According to r2SCAN+rVV10, Nb ad-cluster of 6 atoms on Mo(110) (most stable isomer lying flat on the surface) has a shortest intracluster Nb–Nb distance of 2.70 angstrom, a d$_{min}$(Mo_surf) of 2.52 angstrom, a Q$_{Bader}$ of the cluster of 1.02 e, a net Hirshfeld spin moment of the cluster of 0.0 μ_B and an energy to detach the cluster from the support with its shape held frozen (positive if bound) of 24.91 eV.